Simulation summary

LDA run on MnZnTiO4 [Imma], +1.5% uniaxial strain along [001] finished: electronic density of states near the Fermi level (within about 0.4 eV) = 0.308 states/eV per atom, spin polarization near E_F = 42.93 %, largest local magnetic moment (spin contribution) = 4.460 Bohr magnetons
HSE06@PBE run on HfGe2SiO8 [P2] finished: calculated smallest direct gap = 4.489 eV
PBE+D3(BJ) run on AlB5Sb6 [Amm2] finished: volume per atom = 22.9 A^3/atom
PBE run on GeSe, freestanding sheet, fixed GeS cell finished: E_vac − E_CBM = 3.66 eV
PET-OMat-S (machine-learned potential) run on TiO2 [P42/mnm], on the lattice of SnO2 finished: Hill shear modulus = 68.57 GPa, VRH-averaged elastic modulus E = 159.1 GPa, c11 = 119.1 GPa, c12 = 13.66 GPa, c13 = 77.37 GPa, c33 = 239.3 GPa; vs expt.: unstrained TiO2 (rutile, P42/mnm): shear modulus 113.6 GPa (298 K), Young's modulus 277 GPa, C11 280 GPa (single crystal), C12 176 GPa (single crystal, 293 K), C13 147 GPa (single crystal), C33 481.9 GPa
MACE-MPA-0 (machine-learned potential) run on Ru2PtAgAl [I4mm], +4.5% strain applied along the [110] axis finished: volume per atom = 15.0 A^3/atom
SCAN run on YScAl4N6 [Cm], -1.5% biaxial strain in the (001) plane finished: calculated bandgap = 1.87 eV
PBEsol run on ZrTaNb2N4 [Pmm2] finished: formation energy per atom = -1.47 eV per atom
CHGNet 0.3.0 (machine-learned potential) run on Be12Ta [I4/mmm], biaxial ε_∥ = +1.5%, (100) plane finished: strain energy E_s = 2.118 meV atom⁻¹, mean in-plane stress (negative in compression) = 2.605 GPa
LDA run on MoW4 [C2/m] finished: electronic density of states near the Fermi level (within about 0.2 eV) = 0.510 states/eV per atom
SCAN run on fluorite-type CoSi2 [Fm-3m], at 3 GPa (remark: without LO-TO splitting) finished: top zone-centre optical mode = 357 1/cm
PBEsol run on Pb3ZrTi2O9 [Pmm2], biaxial ε_∥ = -3%, (010) plane finished: strain energy E_s = 16.11 meV atom⁻¹, mean in-plane stress (negative in compression) = -6.650 GPa